Calculations on BaCaSn3 in P42/mmc with DFT (r2SCAN) yield a field gradient Vzz (Ba) of 5.22 ×10²¹ V/m², a field gradient's asymmetry (Ba) of 0.00, a quadrupole coupling size (Ba) of 29.8 MHz, a highest NQR line (Ba) of 14.9 MHz, a field gradient Vzz (Ca) of 2.05 ×10²¹ V/m² and a field gradient's asymmetry (Ca) of 0.08.

With DFT (r2SCAN), we obtain for In4Ag2Sc3 in #12 a field gradient Vzz (Ag) of 7.27 ×10²¹ V/m² and a field gradient's asymmetry (Ag) of 0.14.

Calculations on Cu8Fe2O5(PO4)4 in C2/m with r2SCAN+U yield a field gradient Vzz (Fe) of -5.72 ×10²¹ V/m² and a field gradient's asymmetry (Fe) of 0.93.

With DFT (r2SCAN), we obtain for Al2NiSc3C in #227 a field gradient Vzz (C) of 0.71 ×10²¹ V/m² and a field gradient's asymmetry (C) of 0.00.

Calculations on Fe2BaC2 in #139 with DFT (r2SCAN) yield a field gradient Vzz (Ba) of -21.1 ×10²¹ V/m², a field gradient's asymmetry (Ba) of 0.00, a quadrupole coupling size (Ba) of 121 MHz, a highest NQR line (Ba) of 60.3 MHz, a field gradient Vzz (Fe) of 6.03 ×10²¹ V/m² and a field gradient's asymmetry (Fe) of 0.00.

Calculations on GaInTe in #156 with r2SCAN+rVV10 yield a field gradient Vzz (In) of -1.52 ×10²¹ V/m², a field gradient's asymmetry (In) of 0.00, a quadrupole coupling size (In) of 28.4 MHz, a highest NQR line (In) of 4.74 MHz, a field gradient Vzz (Ga) of -1.09 ×10²¹ V/m² and a field gradient's asymmetry (Ga) of 0.00.

Calculations on Al2InAgSc4 in #166 with DFT (r2SCAN) yield a field gradient Vzz (Ag) of 1.06 ×10²¹ V/m², a field gradient's asymmetry (Ag) of 0.00, a field gradient Vzz (In) of -1.00 ×10²¹ V/m², a field gradient's asymmetry (In) of 0.00, a quadrupole coupling size (In) of 18.7 MHz and a highest NQR line (In) of 3.12 MHz.

Calculations on GaAgRuLa2 in #11 with DFT (r2SCAN) yield a field gradient Vzz (Ru) of -13.6 ×10²¹ V/m², a field gradient's asymmetry (Ru) of 0.21, a quadrupole coupling size (Ru) of 151 MHz, a highest NQR line (Ru) of 44.9 MHz, a field gradient Vzz (Ag) of 7.38 ×10²¹ V/m² and a field gradient's asymmetry (Ag) of 0.02.